First-principles data

Sr4IrAu (P4/mmm, no. 123), 193Ir Mössbauer effect; r2SCAN; Ir IS vs. Ir metal: 2.21 mm/s
Hf3Ir2AuAl3 (P-62m), 193Ir Mössbauer spectrum; r2SCAN; Ir IS vs. Ir metal: 1.42 mm/s
AcScIrO6 (P312), 193Ir Mössbauer spectrum; r2SCAN; Ir IS vs. Ir metal: 0.85 mm/s
Ir2ZrSn (P63/mmc, no. 194), 193Ir Mössbauer effect; r2SCAN; Ir IS vs. Ir metal: 0.18 mm/s
La3IrPd (P-1), 193Ir Mössbauer spectrum; r2SCAN; Ir IS vs. Ir metal: 2.98 mm/s
TiMnCo2Ir2In2 (P-4m2, no. 115), 193Ir Mössbauer effect; r2SCAN; Ir IS vs. Ir metal: 0.18 mm/s
SrIrAl3 (Imma, no. 74), 193Ir Mössbauer effect; r2SCAN; Ir IS vs. Ir metal: 0.72 mm/s
Ni2IrZn3 (P-3m1, no. 164), 193Ir Mössbauer effect; r2SCAN; Ir IS vs. Ir metal: -0.67 mm/s
CaIr2Al10 (Cmcm), 193Ir Mössbauer spectrum; r2SCAN; Ir IS vs. Ir metal: 0.19 mm/s
TiIrCuZn (F-43m, no. 216), 193Ir Mössbauer effect; r2SCAN; Ir IS vs. Ir metal: 1.38 mm/s; quadrupole splitting ΔEQ of Ir: 0.00 mm/s
Ni2RuIr (Cm, no. 8), 193Ir Mössbauer effect; r2SCAN; Ir IS vs. Ir metal: 1.07 mm/s
Sc4IrPd2Zn (R-3m, no. 166), 193Ir Mössbauer effect; r2SCAN; Ir IS vs. Ir metal: 2.01 mm/s
Ti3NiRhIrGa3 (P-6, no. 174), 193Ir Mössbauer effect; r2SCAN; Ir IS vs. Ir metal: 1.31 mm/s
Ni8Ir2Zn (C2/m, no. 12), 193Ir Mössbauer effect; r2SCAN; Ir IS vs. Ir metal: 0.83 mm/s
Sr5Ir (Pmma, no. 51), 193Ir Mössbauer effect; r2SCAN; Ir IS vs. Ir metal: 1.95 mm/s
Zr2IrPd (P21/m, no. 11), 193Ir Mössbauer effect; r2SCAN; Ir IS vs. Ir metal: 2.31 mm/s
Li3Ir2H9 (P63/mmc, no. 194), 193Ir Mössbauer effect; r2SCAN; Ir IS vs. Ir metal: 0.67 mm/s
Ag2IrF6 (P42/mnm, no. 136), 193Ir Mössbauer effect; r2SCAN; Ir IS vs. Ir metal: -1.77 mm/s
RhIrZn2 (Fm-3m, no. 225), 193Ir Mössbauer effect; r2SCAN; Ir IS vs. Ir metal: -1.02 mm/s; quadrupole splitting ΔEQ of Ir: 0.00 mm/s
Ca2Ir3Sn (R-3m, no. 166), 193Ir Mössbauer effect; r2SCAN; Ir IS vs. Ir metal: 0.28 mm/s
Sc4IrGa12 (Im-3m, no. 229), 193Ir Mössbauer effect; r2SCAN; Ir IS vs. Ir metal: -0.25 mm/s; quadrupole splitting ΔEQ of Ir: 0.00 mm/s